Computed values

elementary step MoO₂I₂* → MoOI₂* + O* on CO-covered Mo(110) with 10.7 preadsorbed CO per nm², 1.12 nm² cell / harmonic transition-state theory on rev-vdW-DF2 (remark: this method missed its lab check on clean surfaces' barriers; the layer rearranges into a higher form than its reference, and a lower one may exist; the saddle has no imaginary mode on a rigid slab; may be too fast, as any rise to the separated fragments isn't counted) / log10 kf(200 °C) in s⁻¹: 4.4 / log10 kf(300 °C) in s⁻¹: 5.8 / log10 kf(400 °C) in s⁻¹: 6.8
reaction Al(CH3CH(CH2)CH3)(acac)* → Al(CH3CH(CH2)CH3)* + acac* on Al-terminated NiAl(100), acac: acetylacetonate / harmonic transition-state theory on rev-vdW-DF2 (remark: this method missed its lab check on barriers) / log10 kf(200 °C) in s⁻¹: 3.7 / log10 kf(300 °C) in s⁻¹: 5.4 / log10 kf(400 °C) in s⁻¹: 6.7 / log10(k_rev/s⁻¹) at 300 °C, per site at unit coverages: 5.3
CH₃CHCHC(ads) → CH₃CCHC(ads) + H(ads) on the Ir(100) surface / harmonic transition-state theory on rev-vdW-DF2 (remark: this method missed its lab check on barriers) / log10 kf(200 °C) in s⁻¹: 7.5 / log10 kf(300 °C) in s⁻¹: 8.4 / log10 kf(400 °C) in s⁻¹: 9.0 / log10(k_rev/s⁻¹) at 300 °C, per site at unit coverages: 5.7
elementary step RhCl(CO)₂* + O* → RhCl(CO)* + CO₂* on Rh(100) / harmonic transition-state theory on RPBE//rev-vdW-DF2 (remark: the saddle is only one stage's, and another may be higher; a lower path, on which other bonds change too, may exist; DFT didn't follow the whole path) / lg(kf/s⁻¹) at 200 °C, site-normalised, unit coverages: -1.0 / lg(kf/s⁻¹) at 300 °C, site-normalised, unit coverages: 1.4 / lg(kf/s⁻¹) at 400 °C, site-normalised, unit coverages: 3.1 / log10(k_rev/s⁻¹) at 300 °C, per site at unit coverages: 5.9
adsorbed Al(CH₃)₃ splitting into adsorbed Al(CH₃)₂ and CH₃ on θ-CuAl₂(101) (Al/Cu-terminated) / harmonic transition-state theory on RPBE//rev-vdW-DF2 (remark: it probably has a faster way to split) / log10 kf(200 °C) in s⁻¹: 12.7 / log10 kf(300 °C) in s⁻¹: 12.7 / log10 kf(400 °C) in s⁻¹: 12.7 / log10(k_rev/s⁻¹) at 300 °C, per site at unit coverages: 7.5 / log10 of the reaction probability per gas-surface collision at 300 °C: -4.8
reaction Ru(Me-amd)2(CO)2* → Ru(Me-amd)2(CO)* + CO* on Ru(10-15) precovered with 11.8 H per nm², 1.69 nm² cell, Me-amd: N,N'-dimethylacetamidinate / harmonic transition-state theory on RPBE//rev-vdW-DF2 (remark: an adsorbed state may be short-lived; DFT didn't follow the whole path; may be too fast, as any rise to the separated fragments isn't counted) / log10 kf(200 °C) in s⁻¹: 8.6 / log10 kf(300 °C) in s⁻¹: 9.4 / log10 kf(400 °C) in s⁻¹: 10.0
reaction Ru(cyclo[CCHCHCHCHCH])(chd)* → Ru(chd)* + cyclo[CCHCHCHCHCH]* on Al/Ru-terminated RuAl(110), chd: 1,3-cyclohexadiene / harmonic transition-state theory on rev-vdW-DF2 (remark: this method missed its lab check on barriers; an adsorbate's ring lies on the surface, and has nearly left its metal) / log10 kf(200 °C) in s⁻¹: -0.7 / log10 kf(300 °C) in s⁻¹: 1.6 / log10 kf(400 °C) in s⁻¹: 3.3